Calculated properties

Crystal & Space group & System & Method & Result \\
\hline
triclinic HfZr2Si3N8 & P1, No. 1 & - & PBEsol & density 5.695 g/cm³; mean distance to the nearest neighbour 1.806 Å; lattice constant a 5.733 Å; lattice constant b 5.750 Å; lattice constant c 5.755 Å; mean distance from Hf to its 4 nearest neighbours 2.088 Å \\
rock salt magnesium sulfide & Fm-3m, No. 225 & (001) facet, 7.8 Å thick film & WC & computed smallest direct gap 3.243 eV \\